DFT results

crystal  space group  system  theory  remark  result  experiment
La4Ag3Au  P4/mmm, no. 123  P = 4 GPa  r2SCAN  -  theoretical band gap 0.00 eV  -
GaAl2B2As5  R3m, no. 160  -  GW (G0W0@r2SCAN)  -  theoretical smallest direct gap 1.053 eV; median energy of the optical transitions 5.482 eV  -
W2SSe3  Pmm2, no. 25  -  r2SCAN+rVV10  -  theoretical smallest direct gap 1.254 eV  -
EuAu  Cmcm  +1.6% biaxial strain in the (001) plane, other dimensions held  r2SCAN  -  magnetic moment 3.64 μB/atom  -
Au6InSn  Cmmm  -  PBEsol  without LO-TO splitting  highest zone-center phonon 155 cm-1  -
TaAlGe  Cmcm, no. 63  -  PBEsol  -  formation energy -0.24 eV/atom  -
IrNi3Cu3  I4mm  -  MACE-MPA-0 (machine-learned potential)  -  bulk modulus 188 GPa  -
Nb3WS6  R3  -  PBEsol  doubtful: the average over energy may be far from the value at the Fermi level itself, and can even change the other way  density of states within about 0.2 eV of the Fermi level 0.570 states/eV per atom  -
Pd4NiCuSn2  Pmmm, no. 47  -  HSE06  -  density of states within about 0.2 eV of the Fermi level 0.299 states/eV per atom; shear modulus (Hill average) 53.23 GPa; Young's modulus (Hill average) 143.3 GPa; Poisson's ratio (Hill average) 0.346; longitudinal speed of sound in a polycrystal 4.580 km/s; transverse speed of sound in a polycrystal 2.223 km/s  -
fergusonite lutetium tantalate  C2/c, no. 15  (001) plane strained biaxially by +0.5%  HSE06  -  electron effective mass 1.43 m_e  -
cubic aluminum nitride  F-43m, no. 216  P = 12 GPa  HSE06  -  lattice constant a 4.291 Å; density 3.446 g/cm³; mean distance to the nearest neighbour 1.858 Å; shortest distance from Al to its first shell of neighbours 1.858 Å; longest distance from Al to its first shell of neighbours 1.858 Å; change in volume -4.970 %  AlN (point group 6mm, P63mc) at ambient pressure: density 3.26 g/cm³; AlN (zincblende, F-43m) at ambient pressure: a = 4.38 Å
Nb3VAu2  P1, no. 1  -  r2SCAN+rVV10  -  density of states within about 0.4 eV of the Fermi level 0.674 states/eV per atom; energy relative to the Amm2 order 9.250 meV/atom  -
Ga5AlSb3As3  P3m1, no. 156  -  HSE06  -  theoretical smallest direct gap 0.249 eV  -
As2Te5  C2/m, no. 12  -  LAK  -  theoretical band gap 0.00 eV  -
WNi4  I4/m  +1.2% uniaxial strain along [110]  r2SCAN  -  lattice constant c 3.494 Å; density 12.17 g/cm³; mean distance to the nearest neighbour 2.500 Å; shortest distance from Ni to its first shell of neighbours 2.498 Å; longest distance from Ni to its first shell of neighbours 2.575 Å; mean transverse strain -0.407 %  unstrained WNi4 (β, D1a MoNi4-type, I4/m): a = 5.73, c = 3.533 Å
In2B2NAs3  Amm2, no. 38  -  PBEsol  -  density of states within about 0.2 eV of the Fermi level 0.459 states/eV per atom  -